K2Pt2Ge [Immm] / r2SCAN / r2SCAN resistivity of a square wire of width 8 nm at room temperature 19.8 μΩ-cm
TbNiGeH2 [P63/mmc] / r2SCAN / r2SCAN resistivity of a square wire of width 8 nm at room temperature 21.5 μΩ-cm
Sc3Hf3Os4Ir2 [P-3m1] / r2SCAN / r2SCAN resistivity of a square wire of width 8 nm at room temperature 28.1 μΩ-cm
N4NiSc6 [I4/mmm] / r2SCAN / r2SCAN resistivity of a square wire of width 8 nm at room temperature 26.1 μΩ-cm
B2C2Y [P4/mbm] / r2SCAN / r2SCAN resistivity of a square wire of width 8 nm at room temperature 34.7 μΩ-cm
KCo2Al8Si [Cmmm] / r2SCAN / r2SCAN resistivity of a square wire of width 8 nm at room temperature 22.7 μΩ-cm
B2C6Li3 [P6/mmm] / r2SCAN / r2SCAN resistivity of a square wire of width 8 nm at room temperature 39.5 μΩ-cm
K2H [P-3m1] / r2SCAN / r2SCAN resistivity of a square wire of width 8 nm at room temperature 29.6 μΩ-cm
B2C2Hf3 [R-3m] / r2SCAN / r2SCAN resistivity of a square wire of width 8 nm at room temperature 39.7 μΩ-cm
LuSc3Ir4 [Im-3m] / r2SCAN / r2SCAN resistivity of a square wire of width 8 nm at room temperature 25.8 μΩ-cm
NiScZn [Cmcm] / r2SCAN / r2SCAN resistivity of a square wire of width 8 nm at room temperature 21.1 μΩ-cm
Ta9W [Cmmm] / r2SCAN / r2SCAN resistivity of a square wire of width 8 nm at room temperature 19.5 μΩ-cm
RuTcY [Ima2] / r2SCAN / r2SCAN resistivity of a square wire of width 8 nm at room temperature 54.4 μΩ-cm
BSe2Zr3 [P6_3/mmc] / r2SCAN / r2SCAN resistivity of a square wire of width 8 nm at room temperature 30.9 μΩ-cm
Cu3InS4 [I-42m] / r2SCAN / r2SCAN resistivity of a square wire of width 8 nm at room temperature 39.9 μΩ-cm
CNTi2 [R-3m] / r2SCAN / r2SCAN resistivity of a square wire of width 8 nm at room temperature 24.1 μΩ-cm